polar orthorhombic (Pca21) Hf0.5Zr0.5O2 with Y on 6.25% of the cation sites and Ta on 6.25% of the cation sites, (001) film at 0% biaxial strain, one quasi-random Hf14Zr14Y2Ta2O64 cell; r2SCAN+rVV10; effective coordination number of tantalum: 6.6; average bond length of Ta: 2.046 Å; effective coordination number of oxygen: 3.4; average bond length of O: 2.135 Å